Calculated properties

Ba3Ag4Ge2 [C2/m, #12] was studied in r²SCAN, where its states at the Fermi level equals 0.49 per eV per atom. Within r²SCAN, Sr2CuZn3Ge4 [P-4m2] is found to have a states at the Fermi level of 0.27 per eV per atom. Within r²SCAN, Cu2PdAl [F-43m, #216] is found to have a states at the Fermi level of 0.31 per eV per atom. La2Cu2In [Cmmm, #65] was studied in r²SCAN, where its states at the Fermi level equals 0.77 per eV per atom. Ti2MnIr [P4/mmm, #123] was studied in r²SCAN, where its states at the Fermi level equals 0.16 per eV per atom. Within r²SCAN, Sr6RuIr2O12 [C2/m, #12] is found to have a states at the Fermi level of 0.24 per eV per atom. Within r²SCAN, CoRh4Pt5 [Pmmm, #47] is found to have a states at the Fermi level of 1.38 per eV per atom. Sc2NiPt [Amm2, #38] was studied in r²SCAN, where its states at the Fermi level equals 0.74 per eV per atom. LaTa2Ir2 [I4/mmm, #139] was studied in r²SCAN, where its states at the Fermi level equals 0.64 per eV per atom. UAu2Al2 [P4/nmm, #129] was studied in r²SCAN, where its states at the Fermi level equals 0.62 per eV per atom. Within r²SCAN, Sc2IrGe3 [Cm] is found to have a states at the Fermi level of 0.49 per eV per atom. Sc2Cr4Ge3C3 [C2/c] was studied in r²SCAN, where its states at the Fermi level equals 0.29 per eV per atom. Within r²SCAN, La2NCl [R-3m, #166] is found to have a states at the Fermi level of 0.26 per eV per atom. YMgAl4 [P-3m1, #164] was studied in r²SCAN, where its states at the Fermi level equals 0.40 per eV per atom. Within r2SCAN+rVV10, Ta6TeSe2 [C2/m, #12] is found to have a states at the Fermi level of 0.67 per eV per atom. RuSbP [P2_1/c, #14] was studied in r²SCAN, where its states at the Fermi level equals 0.52 per eV per atom. Ca2Pd8As [Amm2] was studied in r²SCAN, where its states at the Fermi level equals 0.50 per eV per atom. Within r2SCAN+U, Ag3CuPd3O8 [C2/m, #12] is found to have a states at the Fermi level of 0.21 per eV per atom. Within r²SCAN, Hf2Cu2Ga3 [C2/m, #12] is found to have a states at the Fermi level of 0.36 per eV per atom. Re3P4 [C2/m, #12] was studied in r²SCAN, where its states at the Fermi level equals 0.36 per eV per atom. CrTi4Se8 [R-3m, #166] was studied in r²SCAN, where its states at the Fermi level equals 0.47 per eV per atom. Pd8Ge [I4/mmm, #139] was studied in r²SCAN, where its states at the Fermi level equals 1.16 per eV per atom. La3AuO [Pnma, #62] was studied in r2SCAN+rVV10, where its states at the Fermi level equals 0.59 per eV per atom. Within r²SCAN, La5Rh2Ag [I4/mcm, #140] is found to have a states at the Fermi level of 1.04 per eV per atom.